cubic CdAgPdHf (F$\bar{4}$3m, #216) by PET-OMAD-S (machine-learned potential) => mean atomic volume 17.5 Å³ per atom